At the r²SCAN level, lithium sulfide (Li2S) (Pnma) ((100) in-plane biaxial strain of -1.5%) shows a strain normal to the (100) plane of 0.543 %.